Simulation summary

Task: estimate the r2SCAN0 result for a germanium-on-tin substitution in SrSnTeO6 (P312, #149) (site fraction 1/6).
Answer: calculated largest gap near E_F 6.073 eV and calculated HOMO-LUMO energy gap ΔE_HL 6.073 eV

Q: What does HSE06 give for CsKTe3 (Cmc2_1, #36) (remark: doubtful)?
A: The hole effective mass (harmonic mean over directions) is 1.305 m0.

Task: estimate the PBEsol result for a silver-on-copper substitution in Rb2CuCl2Br2 (P2_1/c, #14) (site fraction 1/4).
Answer: ΔE_sub 0.12 eV

Task: estimate the PBEsol result for KBa2BiO5 (Immm, #71) (remark: without LO-TO splitting).
Answer: highest-frequency Γ mode without LO–TO splitting 545 cm^-1

Task: estimate the r2SCAN+rVV10 result for In substituting for Pb in Rb2CdPb (Cmcm) (1 in 8).
Answer: ΔE_sub 0.68 eV

Q: What does PBEsol give for CuIr3In8 (Pm-3m, #221) (remark: doubtful)?
A: The shear modulus (VRH average) is 31.85 GPa, the Young's modulus E in the Hill approximation is 86.86 GPa, the polycrystalline Poisson's ratio ν (Hill average) is 0.364, the isotropic aggregate V_P is 3.796 km/s, the transverse elastic wave velocity in the polycrystal is 1.757 km/s and the θ_D from elastic constants is 213.9 K.

Q: What does HSE06 give for the (001) face of BaSnS3 (Pnma, #62) (slab thickness = 21.8 Å)?
A: The ionisation energy is 5.34 eV.

Q: What does r2SCAN give for titanium monoarsenide (Cmcm, #63)?
A: The cell volume per atom is 17.3 A^3/atom.

Q: What does HSE06 give for a cadmium-on-indium substitution (site 1 of 2) in AuCuIn2Te4 (I-4, #82) (25% Cd doping)?
A: The calculated largest gap near E_F is 0.560 eV and the calculated HOMO-LUMO energy gap ΔE_HL is 0.000 eV.

Task: estimate the PBEsol result for CdPbSn2Be2Se6 (Pm).
Answer: calculated band-gap energy 0.00 eV

Q: What does PBEsol give for an antimony-on-tellurium substitution (site 3 of 5) in a sheet of In2Ga4Te5Se (site fraction 1/15) (remark: doubtful)?
A: The ΔE_sub is 1.43 eV.

Q: What does HSE06 give for the (11-20) face of Y2CN2O2 (P-3m1, #164) (slab thickness = 7.4 Å)?
A: The calculated band-gap energy is 4.11 eV.

Q: What does MS0 give for the (010) face of Pb4S3Se (Pmmn, #59) (slab thickness = 9.0 Å)?
A: The electron affinity is 3.43 eV.

Q: What does vdW-DF-C09 give for the (101) face of MnAu4Ag (P4/mmm, #123) (slab thickness = 12.5 Å) (remark: not the ground state; doubtful: it includes the strain energy of another functional's geometry)?
A: The surface energy γ is 1.89 J/m2.

Task: estimate the r2SCAN+rVV10 result for a calcium-on-indium substitution in indium digermanate (Fd-3m, #227) (site fraction 1/8).
Answer: calculated largest gap near E_F 2.134 eV and calculated HOMO-LUMO energy gap ΔE_HL 0.000 eV
As measured, undoped In2Ge2O7 (C2/m) has a band gap of 4.43 eV.

Task: estimate the MACE-MPA-0 (machine-learned potential) result for Cr3GaC (Cmcm, #63).
Answer: incompressibility 169 GPa

Task: estimate the r2SCAN result for the (001) surface of CrPd5Au6 (Immm) (17.9 Å film) (remark: not the ground state).
Answer: surface energy γ 1.38 J/m2

Task: estimate the HSE12s result for the (10-10) face of PdNi5 (P-62m, #189) (slab thickness = 7.5 Å) (remark: doubtful).
Answer: work function 4.02 eV

Q: What does AM05 give for a magnesium-on-bismuth substitution (site 2 of 4) in SrLa2Bi9 (P4/mmm, #123) (site fraction 1/18)?
A: The electronic density of states near the Fermi level (within about 0.4 eV) is 0.507 states/eV per atom.

Q: What does mBEEF give for a copper-on-nickel substitution in YbNi4Cd (F-43m, #216) (site fraction 1/16) (remark: doubtful; 4f moments left out)?
A: The net spin magnetisation per cell is 5.04 Bohr magnetons.

Task: estimate the HSE06 result for a neutral vacant carbon site (next to 3 Nb and 1 Si) in NbTi2Si2C5 (P3m1, #156) (supercell of 30 atoms).
Answer: electronic density of states near the Fermi level (within about 0.4 eV) 0.271 states/eV per atom

Q: What does optB86b-vdW give for Ta5Nb3C4 (Cm) (remark: doubtful: it includes the strain energy of another functional's geometry)?
A: The ΔH_f is -0.62 eV per atom.

Q: What does HSE06 give for Ti4FeNi (Cmmm, #65)?
A: The electronic density of states near the Fermi level (within about 0.2 eV) is 0.640 states/eV per atom.

Task: estimate the PBEsol result for Fe5Co3Pd2 (P4/mmm).
Answer: transverse elastic wave velocity in the polycrystal 3.023 km/s and θ_D from elastic constants 440.8 K

Task: estimate the r2SCAN+SOC result for Zr4Ru7Si6 (Im-3m, #229).
Answer: electronic density of states near the Fermi level (within about 0.4 eV) 0.598 states/eV per atom

Q: What does LDA give for the (100) surface of Ni2CuIn (I-4m2) (9.3 Å film)?
A: The electronic density of states near the Fermi level (within about 0.2 eV) is 0.759 states/eV per atom.

Q: What does WC give for the (101) face of α-cristobalite silicon(IV) oxide (P4_12_12, #92) (slab thickness = 12.3 Å)?
A: The ionisation energy is 8.21 eV.
In experiments on SiO2 (amorphous), the ionisation energy is 9.4 eV.

Task: estimate the LDA+SOC result for the (110) face of Fe2Co (I4/mmm, #139) (slab thickness = 4.0 Å).
Answer: magnetization M 2.37 Bohr magnetons per atom

Task: estimate the r2SCAN result for Ga substituting for Cd (site 3 of 3) in MgCd6Te7 (Cm) (1 in 12).
Answer: ΔE_sub 1.24 eV

Q: What does WC give for WSi3O8 (Immm, #71) (remark: doubtful: it includes the strain energy of another functional's geometry)?
A: The ΔH_f is -2.47 eV per atom.

Q: What does PBEsol give for Ga4N3P (Pm, #6)?
A: The cell volume per atom is 13.3 A^3/atom.

Q: What does r2SCAN give for the (100) face of Au2Cu8Si (C2/m, #12) (slab thickness = 19.0 Å) (remark: doubtful)?
A: The electronic density of states near the Fermi level (within about 0.2 eV) is 0.291 states/eV per atom.